| Crystal | Symmetry | Case | Method | Remark | Defect formation energy [eV] |
|---|---|---|---|---|---|
| AuCuSn2 | P1 | neutral Sn-on-Cu antisite (site 1 of 3), 24-atom cell, from the pure elements | DFT-PBEsol | - | 0.7 |
| Ba₄Hf₃TiO₁₂ | Amm2 | neutral vacant O site (Va_{O}) (site 1 of 5), 40-atom supercell, elemental reference states | DFT-r2SCAN | doubtful: it includes the strain energy of another functional's geometry | 7.1 |
| LiYB₄H₁₆ | P-42m | neutral vacant H site (Va_{H}) (site 1 of 3), 44-atom supercell, elemental reference states | DFT (LDA) | doubtful: it includes the strain energy of another functional's geometry | 2.3 |
| VMo₃Ga₂C₂ | P3m1 | neutral Mo-on-vanadium antisite (Mo_{V}), 32-atom supercell, elemental reference states | PET-OMat-S (machine-learned potential) | - | 0.8 |
| In₂Ga₂STe₅ | Cm | neutral vacant In site (Va_{In}) (next to 1 S and 3 Te), 30-atom supercell, elemental reference states | DFT-PBEsol | - | 1.3 |
| SrLaGa2 | P-1 | neutral Sr interstitial, 32-atom cell, from the pure elements | r2SCAN+SOC | doubtful: it includes the strain energy of another functional's geometry | 2.0 |
| PdCu₂In | P4/mmm | neutral Cu-on-Pd antisite (Cu_{Pd}), 32-atom supercell, elemental reference states | PET-OMat-S (machine-learned potential) | - | 1.0 |
| CsRbSn₂O₃ | R-3m | neutral vacant Sn site (Va_{Sn}), 28-atom supercell, elemental reference states | DFT-PBEsol | doubtful | 4.1 |
| LaRhGa₆ | P4/mmm | neutral vacant Rh site (Va_{Rh}), 32-atom supercell, elemental reference states | DFT-r2SCAN | - | 2.6 |
| HfIr₆Ga₅ | Immm | neutral Ir-on-Ga antisite (Ir_{Ga}) (next to 4 Ga, 2 Hf and 8 Ir), 24-atom supercell, elemental reference states | DFT-HSE06 | doubtful: it includes the strain energy of another functional's geometry | 2.6 |
| Ti₇CN₆ | C2/m | neutral vacant Ti site (Va_{Ti}) (site 4 of 4), 42-atom supercell, elemental reference states | MS0 | doubtful: it includes the strain energy of another functional's geometry | 2.7 |
| Ni₂CuAl₄ | R3m | neutral vacant Ni site (Va_{Ni}) (next to 6 Al and 6 Ni), 28-atom supercell, elemental reference states | DFT (LDA) | doubtful: it includes the strain energy of another functional's geometry | 1.7 |
| titanium aluminide (TiAl) | I4₁/amd | neutral Ti-on-Al antisite (Ti_{Al}), 36-site supercell, μ_Ti at the Ti-rich limit | MACE-MPA-0 (machine-learned potential) | - | 0.0 |
| RhCu₄ | I4/m | neutral vacant Rh site (Va_{Rh}), 30-site supercell, μ_Rh at the Rh-rich limit | AM05 | doubtful: it includes the strain energy of another functional's geometry | 1.3 |
| FeCoAl₁₂ | Amm2 | neutral Co-on-Al antisite (Co_{Al}) (next to 10 Al and 1 Fe), 28-atom supercell, elemental reference states | DFT-r2SCAN | - | -1.0 |
| HfPd9Sn2 | P4/mmm | neutral Hf-on-Pd antisite (site 1 of 4), 24-atom cell, from the pure elements | DFT-HSE06 | doubtful: it includes the strain energy of another functional's geometry | 2.5 |